[M06-SX] CdBe3Se2Te2 (space group R3m): calculated band gap = 2.64 eV
[r2SCAN] TaRuAs (space group F-43m), +3% biaxial strain in the (111) plane, other dimensions held: calculated band gap = 0.45 eV
[HSE06+D3] magnesium metasilicate (space group P2_1/m): calculated band gap = 6.82 eV; vs expt.: MgSiO3 (enstatite, Pbca): band gap = 8.8 eV (300 K, normal-incidence specular reflectance)
[HSE06+D3(BJ)] HfTiSe2Te2 (space group P2/m): calculated band gap = 0.00 eV
[HSE06] platinum diselenide (space group Fd-3m), constrained to the PtS2 lattice: calculated band gap = 0.76 eV; vs expt.: PtSe2 (1T, P-3m1): band gap = 0.62 eV (film, bilayer, scanning tunneling spectroscopy)
[HISS+SOC] ThCu2Sb2 (space group P-3m1): calculated band gap = 0.00 eV
[HSE03] MAX-phase Ti2CGe: calculated band gap = 0.00 eV; vs expt.: band gap = 0 eV (a metal, no gap)
[LDA] AlCuNi2 (space group I4/mmm), (001)-plane biaxial strain: +1%: calculated band gap = 0.00 eV